DFT results

Calculations on LaPdAuGe2 (P4/nmm) with r2SCAN+SOC yield an atomic volume of 20.1 Å3/atom.
Calculations on HfBi2FeO6 (P21/c) with r²SCAN yield a largest atomic spin magnetic moment of 3.537 μB.
Calculations on a sheet of Y2CI2 (R-3m) (1L nanosheet) with r2SCAN+D3(BJ) yield a CBM depth below vacuum of 4.49 eV.
With HSE, we obtain for Cu2SrO4 (I41/a) a calculated largest energy gap near the Fermi level of 2.338 eV and a calculated energy separation between the highest filled and lowest empty states of 2.338 eV.
Calculations on a (10-10) film of Y3Sb2Te (parent-cubic {211} orientation, thickness of about 11 Å, with replacement of the outermost yttrium by scandium) with HISS yield a calculated bandgap energy of 0.00 eV.
Calculations on Pb2MnZr6 (P-62m) with WC yield a calculated bandgap energy of 0.00 eV.
Calculations on In2Sb2Se3Te3 (C2/m) with rVV10 yield an E_f of -0.24 eV/atom.
With GGA-PBEsol, we obtain for the (110) surface of TiCo2Sn (P4/mmm) (8.7 Å film) a calculated bandgap energy of 0.00 eV.
Calculations on Se(As) in Ga4PAs2Sb (P-42m) (1 out of 8) with BEEF-vdW yield a calculated energy separation between the highest filled and lowest empty states of 0.000 eV.
Calculations on the (100) surface of SmSF (P4/nmm) (9.6 Å film) with GGA-PBEsol yield a magnetic moment per atom of 1.67 μB per atom.
With HSE, we obtain for the In5Cu2Sr (001) surface (C2/m) (film 12.1 angstroms in thickness) a work function φ of 4.21 eV.
Calculations on the Nb2Hf2CN2 (010) surface (Imm2) (film 11.2 angstroms in thickness) with r2SCAN+SOC yield a DOS within ~0.2 eV of EF of 0.426 states/eV per atom.
Calculations on neptunyl fluoride (R-3m) with rVV10+SOC (remark: doubtful: differences from other cells or methods may come from unequal k-meshes, smearings or other settings) yield a largest atomic spin magnetic moment of 0.846 μB and a max. abs. orbital moment on a single atom of 0.561 μB.
Calculations on the Zn2Hg2SeTe3 (11-20) surface (P3m1) (film 4.4 angstroms in thickness) with HSEsol (remark: doubtful: it includes the strain energy of another functional's geometry) yield a surface energy σ of 0.18 J/m^2.
Calculations on Hf4SSe7 (Pm) with DD-r2SCANH yield a calculated largest energy gap near the Fermi level of 1.293 eV and a calculated energy separation between the highest filled and lowest empty states of 1.293 eV.
With MS-PBEl, we obtain for V(Mg)^{0} in MnMgRb2F6 (Fm-3m) (cell size N_atoms = 40) a net spin magnetisation per cell of 18 μB and a largest atomic spin magnetic moment of 4.633 μB.
Calculations on PdGeBi (C2/m) with optPBE-vdW yield a DOS within ~0.2 eV of EF of 0.368 states/eV per atom.
Calculations on the Zn4Pd2Y (100) surface (P42/mnm) (film 3.7 angstroms in thickness) with TASK yield a work function φ of 3.56 eV.
With GGA-PBEsol, we obtain for Ag(Ca) in cubic perovskite rubidium calcium hydride (1 out of 8) a ΔE_sub of 3.54 eV.
Calculations on Ru3Co2MnCa3P6 (F222) with GGA-PBEsol yield a DOS within ~0.4 eV of EF of 0.450 states/eV per atom and a mixing energy relative to CaMnRuP2 and CaCoRuP2 in the I-4m2 structure of -14.72 meV atom⁻¹.
Calculations on Sb(Zr) in ZrHf2S2Se4 (P-3m1) (1 out of 4) with r2SCAN+D3(BJ) yield a calculated largest energy gap near the Fermi level of 0.484 eV and a calculated energy separation between the highest filled and lowest empty states of 0.000 eV.
With MACE-MPA-0+D3(BJ) (machine-learned potential), we obtain for V(P)^{0} in In4PAs2Sb (P-42m) (32-site supercell, all Δμ = 0 relative to the elemental phases) a formation enthalpy of 1.28 eV.
With BEEF-vdW, we obtain for the W4Ti3 (0001) surface (R-3m) (film 12.7 angstroms in thickness) a surface energy σ of 3.18 J/m^2.
Calculations on Zn2MoHf2 (Cmmm) with GGA-PBEsol (remark: without LO-TO splitting) yield a maximum zone-center phonon frequency (no LO-TO splitting) of 260 cm^-1.